At the HSE06-D3(BJ)//r²SCAN+rVV10 level, the etch step (*O)2(*S)SiF + HF(g) + HF(g) → (*O)(*S)SiF2 + *OH + HF(g) (HF breaking the Si-O back bond, with a second HF as the proton's relay; S in place of one of the site's O neighbours) on hydroxylated α-cristobalite SiO2(101) with 4.9 single silanols per nm² (lateral cell area of 1.63 nm²) (remark: r2SCAN+rVV10 missed its lab check on barriers; a higher saddle may lie on the way) shows an intrinsic barrier from the adsorbed state of 1.82 eV, an energy of the transition state relative to the isolated reactants of 0.58 eV and a reverse barrier height referenced to the adsorbed products of 0.93 eV.
According to HSE06-D3(BJ)//r²SCAN+rVV10, the etch step (*Si)3Si• + CH3F(g) → (*Si)3SiF + CH3(g) (the dangling bond taking F from CH3F) on Si(111) with one F bonded to every outermost Si atom (lateral cell area of 1.15 nm²) (remark: this method missed its lab check on barriers; its electronic state is in doubt; semilocal DFT tends to lower or remove radicals' barriers) has an intrinsic barrier from the adsorbed state of 0.75 eV, an energy of the transition state relative to the isolated reactants of 0.51 eV, a reverse barrier height referenced to the adsorbed products of 1.32 eV and an overall activation barrier including product desorption (maximum energy increase from any state to a subsequent one) of 0.75 eV.
According to rev-vdW-DF2//r²SCAN+rVV10, the reaction Hf(MeCp)2Me(OMe) → Hf(MeCp)2(OMe)* + Me* (Hf(MeCp)2Me(OMe) = methoxo(methyl)bis(methylcyclopentadienyl)hafnium) on pristine Cu(111) (lateral cell area: 1.48 nm²) (remark: r2SCAN+rVV10 missed its lab check on barriers; from a constrained structure, not a true saddle) has a transition-state energy relative to the adsorbed state of 0.59 eV and an apparent barrier (transition state vs. separated reactants) of -0.29 eV.
According to HSE06-D3(BJ)//r²SCAN+rVV10, the reaction Ge (second layer) + Si (top layer) → Ge (top layer) + Si (second layer) (direct exchange between the top two layers; the two bonded atoms swap places directly, with no adatom or vacancy to help) on Cl-covered Si(001)-2×1 (2.36 nm² cell) (remark: not checked against measurements) has an E_act of 3.71 eV and an activation energy of the reverse reaction of 3.37 eV.
According to r²SCAN+rVV10, the reaction Ru(dmbd)(CO)3 → Ru(CO)3* + dmbd* (Ru(dmbd)(CO)3 = tricarbonyl(2,3-dimethylbutadiene)ruthenium) at a full inhibitor layer of acetylacetone (enol) (bound by Hacac → C5H7O2* + ½ H2; 3.4 per nm²), less one molecule per cell, on pristine TiN(100) (lateral cell area: 1.78 nm²) (remark: not checked against measurements; from a constrained structure, not a true saddle; its electronic state is in doubt) has a transition-state energy relative to the adsorbed state of 2.53 eV.
According to RPBE//r²SCAN+rVV10, the etch step (*N)2(*NH)SiCl + H2O(g) → (*N)2(*NH)Si(OH) + HCl(g) (H2O replacing Cl) on β-Si3N4(0001) with 6.0 Cl and 6.0 NH per nm² (1.50 nm² cell) (remark: r2SCAN+rVV10 missed its lab check on barriers) has a ΔE‡ relative to the adsorbed reactants of 1.79 eV, an E(TS) − E(separated reactants) of 1.84 eV, a reverse activation barrier with respect to the adsorbed final state of 2.09 eV and an overall E_a (max. rise from any state to a later one, incl. desorption) of 1.84 eV.
According to r²SCAN+rVV10, the reaction H2S → SH* + H* (dissociative adsorption) on bare (0001)-oriented α-Al2O3 substrate (1.37 nm² slab cell) (remark: this method missed its lab check on barriers) has a forward reaction barrier from the adsorbed state of 0.05 eV, an apparent activation energy (TS relative to the separated reactants) of -0.95 eV and an activation energy of the reverse reaction of 0.52 eV.
At the rev-vdW-DF2//r²SCAN+rVV10 level, the reaction C3H9OSi* + H* → C3H10OSi at a full inhibitor layer of (dimethylamino)trimethylsilane (bound by SiMe3(NMe2) + H* → SiC3H9* + C2H7N; 2.5 per nm²) on amorphous HfO2 surface with an OH density of 6.7 nm⁻² (lateral cell area: 1.19 nm²) (remark: r2SCAN+rVV10 missed its lab check on layers' densities and losses; one patch of a glass that a learned potential made) shows a ΔE‡ of 0.73 eV, a ΔE_rxn (adsorbed products) of 0.72 eV, a ΔE_r (gaseous product desorbed) of 2.02 eV and a gaseous product desorption energy of 1.30 eV.
At the optB88-vdW//r²SCAN+rVV10 level, the reaction Hf(OtBu)4 → Hf(OtBu)3* + OtBu* (Hf(OtBu)4 = tetrakis(tert-butoxo)hafnium) on amorphous MoO3 with 4.1 × 10¹⁴ OH/cm² (model of Mo native oxide) (lateral cell area: 1.46 nm²) (remark: r2SCAN+rVV10 missed its lab check on barriers; from a constrained structure, not a true saddle; one patch of a glass that a learned potential made) shows a transition-state energy relative to the adsorbed state of 0.07 eV and an apparent barrier (transition state vs. separated reactants) of -1.42 eV.